crystal; space group; functional; calculated width of the largest electronic gap close to E_F [eV]; calculated energy of the lowest unoccupied state relative to the highest occupied state [eV]
ZrTiGe4O12; C2; HSE06; 5.380; 5.380